DFT results

Task: estimate the PET-OMAD-S (machine-learned potential) result for tetragonal intermetallic CaMg₂Y₃ [P4/mmm].
Answer: V/N 29.5 Å³ per atom